Mg$_{2}$SSe (space group R3m, no. 160), Cd$_{\mathrm{Mg}}$ center (next to 3 S and 1 Se), 1 in 14
functional: GGA-PBEsol
substitutional energy: 1.48 eV